With HSE06, we obtain for silver bismuth tungstate (C2/m) a lattice constant a of 10.28 Å, a lattice constant b of 11.21 Å, a lattice constant c of 7.293 Å, a density of 8.201 g/cm³, a mean distance to the nearest neighbour of 1.910 Å and a β of the conventional cell of 128.5 °. Calculations on Cu2ZnO3(100) (Pmmn) (7.8 Å slab) with r²SCAN+rVV10 yield an electron affinity of 4.57 eV. With HSE12s, we obtain for KBaBi(11-20) (P63/mmc) (12.1 Å slab) a calculated band gap of 0.25 eV. Calculations on Li3Ba3SbBi2 (P-62m) with WC yield a mean electron effective mass of 0.24 m_e.